Y$_{2}$Co$_{2}$Al (space group #71) by DFT-r2SCAN → unscreened plasma energy of free electrons 3.44 eV, least unscreened plasma energy over polarisations 2.76 eV, lowest plasmon 13.96 eV, plasmonic quality −ε1/ε2 at 633 nm 0.08, sunlight absorbed by an opaque piece 44 %, daylight through a 10 nm film 26 %